DFT results

cubic MnV [Pm-3m, no. 221] was studied in r2SCAN, where its bulk modulus equals 261 GPa.

Within PET-OMAD-S+D3(BJ) (machine-learned potential), BiGaSeO6 [P312] is found to have a bulk modulus of 153 GPa.

Within r2SCAN, tetragonal CaFePdGe2 [I-4m2, no. 119] (remark: not the ground state) is found to have a bulk modulus of 92 GPa.

tetragonal YFe2CoC [P4/mmm, no. 123] was studied in PBEsol (remark: doubtful: the cell is unstable against strain in DFT), where its bulk modulus equals 192 GPa.

tetragonal YCo2As2 [I4/mmm, no. 139] was studied in r2SCAN, where its bulk modulus equals 130 GPa.

Within SevenNet-l3i5 (machine-learned potential), trigonal Ce2STeH2 [P-3m1, no. 164] is found to have a bulk modulus of 71 GPa.

trigonal Hg4Zn2S3Te3 [P3m1, no. 156] was studied in Stillinger-Weber (force field), where its bulk modulus equals 58 GPa.

Within MACE-MPA-0 (machine-learned potential), trigonal NbSi2O6 [P-31m, no. 162] is found to have a bulk modulus of 246 GPa.

Within MACE-MPA-0 (machine-learned potential), HfPt7 [I4/mmm] is found to have a bulk modulus of 236 GPa.

monoclinic Ta3W6Mo2 [C2/m, no. 12] was studied in PET-OMat-S (machine-learned potential), where its bulk modulus equals 258 GPa.

hexagonal SrPdTl [P-62m, no. 189] was studied in PBEsol, where its bulk modulus equals 58 GPa.

cubic CoLi7 [Fm-3m, no. 225] was studied in HSE12 (remark: not the ground state; doubtful), where its bulk modulus equals 18 GPa.

orthorhombic MgMn2SSe2 [Imm2, no. 44] (lattice parameters set to MgZn2SSe2 values) was studied in PBEsol, where its bulk modulus equals 63 GPa.

Within SevenNet-l3i5 (machine-learned potential), monoclinic HgTl2PbBr4 [C2/m, no. 12] (remark: doubtful: it relaxed to a cell whose proportions differ from the given one's by over 8%) is found to have a bulk modulus of 5 GPa.

Within MACE-MPA-0 (machine-learned potential), hexagonal AuBiO2 [P6_3/mmc, no. 194] is found to have a bulk modulus of 80 GPa.

Within MACE-MPA-0 (machine-learned potential), W2CoPtSi2 [R-3m] (remark: doubtful: it relaxed to a cell whose proportions differ from the given one's by over 8%) is found to have a bulk modulus of 188 GPa.

Within PET-OMat-S (machine-learned potential), hexagonal YPdP [P-6m2, no. 187] is found to have a bulk modulus of 115 GPa.

Within PET-OMat-S (machine-learned potential), orthorhombic CuMnZrS4 [Imma, no. 74] is found to have a bulk modulus of 59 GPa.

Cr2Ni3Ir3 [Fmmm] was studied in PBEsol, where its bulk modulus equals 284 GPa.

Within r2SCAN, monoclinic Y2Zr2Se3S3 [Pm, no. 6] is found to have a bulk modulus of 39 GPa.

Pd4Cu2InGa [I4/mmm] was studied in PET-OMat-S (machine-learned potential), where its bulk modulus equals 141 GPa.

tetragonal Co2AgCu3 [P4/mmm, no. 123] (lattice parameters set to Pt2AgCu3 values) was studied in r2SCAN, where its bulk modulus equals 85 GPa.

hexagonal SmNi3B2 [P6/mmm, no. 191] was studied in MACE-MPA-0 (machine-learned potential) (remark: doubtful: it relaxed to a cell whose proportions differ from the given one's by over 8%), where its bulk modulus equals 180 GPa.

rhombohedral In6GaP4As3 [R3m, no. 160] was studied in PET-OMAD-S (machine-learned potential), where its bulk modulus equals 62 GPa.